Calculated properties

With the study of doping limits (r2SCAN, against HSE06's band edges), we obtain for Ba2CaSeO6 (space group Fm-3m) a p-type doping limit above the valence-band top of 0.89 eV, a n-type doping limit below the conduction-band bottom of 1.54 eV and a lower doping limit of 0.89 eV.

With HSE06, we obtain for Er6PtCl10 (space group P-1) (remark: 4f levels left out) a computed least direct gap of 1.36 eV and a computed band gap with spin-orbit coupling of 1.15 eV.